{"compound": "O on Nb(110) under +1.7% strain", "method": "the mean of r2SCAN and BEEF-vdW", "O chemisorption energy at 1/4 ML [eV]": -4.91, "work function shift at 1/4 ML coverage [eV]": -0.10, "ν(O–surface) at 1/4 ML coverage [1/cm]": 460, "energy change on swapping the surface and subsurface layers under oxygen [eV per atom]": 0.00}
{"compound": "oxygen on a monolayer of Mg on Ag(111) at +5% strain", "method": "PET-MAD (a learned potential)", "O chemisorption energy at 1/4 ML [eV]": -5.27, "differential O adsorption energy from 1/4 to 1/2 ML [eV]": -5.46, "differential adsorption energy of oxygen on going from 1/2 to 1 monolayer [eV]": -5.18, "ν(O–surface) at 1/4 ML coverage [1/cm]": 279}
{"compound": "O adlayer on a monolayer Ru film on Ir(111) under an imposed strain of +7.5%", "method": "PET-MAD (a learned potential)", "O chemisorption energy at 1/4 ML [eV]": -4.34, "differential O adsorption energy from 1/4 to 1/2 ML [eV]": -3.71, "differential adsorption energy of oxygen on going from 1/2 to 1 monolayer [eV]": -2.81, "ν(O–surface) at 1/4 ML coverage [1/cm]": 400}
{"compound": "oxygen on a monolayer of Os on Ru on Os(0001) at -1.3% strain", "method": "r2SCAN (VASP, four layers)", "O chemisorption energy at 1/4 ML [eV]": -2.64, "differential O adsorption energy from 1/4 to 1/2 ML [eV]": -2.19, "differential adsorption energy of oxygen on going from 1/2 to 1 monolayer [eV]": -1.49, "work function shift at 1/4 ML coverage [eV]": -0.02}
{"compound": "oxygen on Co(0001) at -2% strain", "method": "PET-MAD (a learned potential)", "O chemisorption energy at 1/4 ML [eV]": -3.99, "differential O adsorption energy from 1/4 to 1/2 ML [eV]": -3.11, "differential adsorption energy of oxygen on going from 1/2 to 1 monolayer [eV]": -1.54, "ν(O–surface) at 1/4 ML coverage [1/cm]": 574}
{"compound": "oxygen on a monolayer of W on Mo(110)", "method": "PET-MAD (a learned potential)", "O chemisorption energy at 1/4 ML [eV]": -4.88, "differential O adsorption energy from 1/4 to 1/2 ML [eV]": -5.04, "differential adsorption energy of oxygen on going from 1/2 to 1 monolayer [eV]": -4.40, "ν(O–surface) at 1/4 ML coverage [1/cm]": 507}
{"compound": "O adlayer on a monolayer Os film on Ag(111) under an imposed strain of -4.8%", "method": "BEEF-vdW (Quantum ESPRESSO)", "O chemisorption energy at 1/4 ML [eV]": -3.46, "differential O adsorption energy from 1/4 to 1/2 ML [eV]": -3.05, "differential adsorption energy of oxygen on going from 1/2 to 1 monolayer [eV]": -2.01, "work function shift at 1/4 ML coverage [eV]": -0.10, "ν(O–surface) at 1/4 ML coverage [1/cm]": 359}
{"compound": "oxygen on a monolayer of Y on Sc(0001) at +7% strain", "method": "PET-MAD (a learned potential)", "O chemisorption energy at 1/4 ML [eV]": -7.16, "differential O adsorption energy from 1/4 to 1/2 ML [eV]": -7.04, "differential adsorption energy of oxygen on going from 1/2 to 1 monolayer [eV]": -7.24, "ν(O–surface) at 1/4 ML coverage [1/cm]": 377}
{"compound": "O on Al(111) under +7.5% strain", "method": "the mean of r2SCAN and BEEF-vdW", "O chemisorption energy at 1/4 ML [eV]": -4.49, "differential O adsorption energy from 1/4 to 1/2 ML [eV]": -5.00, "differential adsorption energy of oxygen on going from 1/2 to 1 monolayer [eV]": -5.38, "work function shift at 1/4 ML coverage [eV]": -0.10, "ν(O–surface) at 1/4 ML coverage [1/cm]": 361, "energy change on swapping the surface and subsurface layers under oxygen [eV per atom]": 0.00}
{"compound": "O on Pd(111) under -2.2% strain", "method": "BEEF-vdW (Quantum ESPRESSO, free layers: 2, k points: 12, layers: 4)", "O chemisorption energy at 1/4 ML [eV]": -1.06, "differential O adsorption energy from 1/4 to 1/2 ML [eV]": -0.261, "differential adsorption energy of oxygen on going from 1/2 to 1 monolayer [eV]": 1.03, "ν(O–surface) at 1/4 ML coverage [1/cm]": 452}
{"compound": "oxygen on a monolayer of Re on Pt on Au(111) at +3% strain", "method": "r2SCAN (VASP, free layers: 2, k points: 12, layers: 4)", "O chemisorption energy at 1/4 ML [eV]": -4.42, "differential O adsorption energy from 1/4 to 1/2 ML [eV]": -4.56, "differential adsorption energy of oxygen on going from 1/2 to 1 monolayer [eV]": -2.07, "ν(O–surface) at 1/4 ML coverage [1/cm]": 384}
{"compound": "O on Lu(0001) under +3% strain", "method": "r2SCAN (VASP, free layers: 2, layers: 4, spin orbit: False)", "O chemisorption energy at 1/4 ML [eV]": -6.79, "differential O adsorption energy from 1/4 to 1/2 ML [eV]": -6.61, "differential adsorption energy of oxygen on going from 1/2 to 1 monolayer [eV]": -6.47, "work function shift at 1/4 ML coverage [eV]": 0.02}
{"compound": "O on Zr(0001) under -1.3% strain", "method": "RPA (GPAW)", "O chemisorption energy at 1/4 ML [eV]": -6.02, "differential O adsorption energy from 1/4 to 1/2 ML [eV]": -5.91, "differential adsorption energy of oxygen on going from 1/2 to 1 monolayer [eV]": -5.44}
{"compound": "O on Sc(0001) under +3.5% strain", "method": "PET-MAD (a learned potential)", "O chemisorption energy at 1/4 ML [eV]": -7.55, "differential O adsorption energy from 1/4 to 1/2 ML [eV]": -7.43, "differential adsorption energy of oxygen on going from 1/2 to 1 monolayer [eV]": -7.48, "ν(O–surface) at 1/4 ML coverage [1/cm]": 102}
{"compound": "O on Ag(111) under -4% strain", "method": "BEEF-vdW (Quantum ESPRESSO, free layers: 2, k points: 16, layers: 6)", "O chemisorption energy at 1/4 ML [eV]": -0.151, "work function shift at 1/4 ML coverage [eV]": 1.44}
{"compound": "oxygen on a -2.5% strained aluminum (111) surface with a layer of iridium just beneath the top atomic layer", "method": "HSE06 (our DFT code)", "O chemisorption energy at 1/4 ML [eV]": -4.55, "differential O adsorption energy from 1/4 to 1/2 ML [eV]": -4.71, "differential adsorption energy of oxygen on going from 1/2 to 1 monolayer [eV]": -5.23, "work function shift at 1/4 ML coverage [eV]": 0.51}
{"compound": "oxygen adlayer on Pt(111)", "method": "BEEF-vdW (VASP, free layers: 2, layers: 5)", "O chemisorption energy at 1/4 ML [eV]": -1.03, "differential O adsorption energy from 1/4 to 1/2 ML [eV]": -0.481, "work function shift at 1/4 ML coverage [eV]": 0.27, "ν(O–surface) at 1/4 ML coverage [1/cm]": 428}
{"compound": "O adlayer on a monolayer Ti film on Mo(110) under an imposed strain of -1.8%", "method": "r2SCAN (our DFT code, free layers: 2, k points: 12, layers: 4, vacuum ang: 18)", "O chemisorption energy at 1/4 ML [eV]": -5.95, "differential O adsorption energy from 1/4 to 1/2 ML [eV]": -5.35, "differential adsorption energy of oxygen on going from 1/2 to 1 monolayer [eV]": -4.54, "work function shift at 1/4 ML coverage [eV]": -0.14, "ν(O–surface) at 1/4 ML coverage [1/cm]": 509}
{"compound": "oxygen on W(110) at +2% strain", "method": "HSE06 (VASP)", "O chemisorption energy at 1/4 ML [eV]": -4.21, "differential O adsorption energy from 1/4 to 1/2 ML [eV]": -4.15, "work function shift at 1/4 ML coverage [eV]": -0.02}
{"compound": "oxygen adlayer on Re(0001)", "method": "the mean of r2SCAN and BEEF-vdW", "O chemisorption energy at 1/4 ML [eV]": -3.56, "differential O adsorption energy from 1/4 to 1/2 ML [eV]": -3.42, "differential adsorption energy of oxygen on going from 1/2 to 1 monolayer [eV]": -2.99, "ν(O–surface) at 1/4 ML coverage [1/cm]": 538, "energy change on swapping the surface and subsurface layers under oxygen [eV per atom]": 0.00}
{"compound": "oxygen on a monolayer of Re on W(110)", "method": "BEEF-vdW (VASP)", "O chemisorption energy at 1/4 ML [eV]": -3.27, "ν(O–surface) at 1/4 ML coverage [1/cm]": 487}
{"compound": "O adlayer on a monolayer Al film on Re(0001) under an imposed strain of +2%", "method": "r2SCAN (VASP, free layers: 2, k points: 12, layers: 4)", "O chemisorption energy at 1/4 ML [eV]": -4.79, "differential O adsorption energy from 1/4 to 1/2 ML [eV]": -4.49, "differential adsorption energy of oxygen on going from 1/2 to 1 monolayer [eV]": -5.07, "ν(O–surface) at 1/4 ML coverage [1/cm]": 487}
{"compound": "O on Ni(111) under +4% strain", "method": "the mean of r2SCAN and BEEF-vdW", "O chemisorption energy at 1/4 ML [eV]": -2.55, "differential O adsorption energy from 1/4 to 1/2 ML [eV]": -1.76, "energy change on swapping the surface and subsurface layers under oxygen [eV per atom]": 0.00}
{"compound": "oxygen on a monolayer of Os on Ir on Os(0001) at +3% strain", "method": "PET-MAD (a learned potential)", "O chemisorption energy at 1/4 ML [eV]": -4.13, "differential O adsorption energy from 1/4 to 1/2 ML [eV]": -3.34, "differential adsorption energy of oxygen on going from 1/2 to 1 monolayer [eV]": -2.78, "ν(O–surface) at 1/4 ML coverage [1/cm]": 487}